DFT results

Within r²SCAN, NbPdGe (space group P63/mmc, No. 194) is found to have a density ρ of 9.504 g/cc, an average nearest-neighbor distance of 2.640 Å, an a of 4.347 Å, a unit cell dimension c of 5.806 Å and an average distance from the Ge site to its 11 nearest neighbors of 2.794 Å.